Calculations on the (001) surface plane of Sc2ZrNb2Sn2H8 (space group P4/mmm, tetragonal) with r2SCAN yield a work function Φ of 4.87 eV.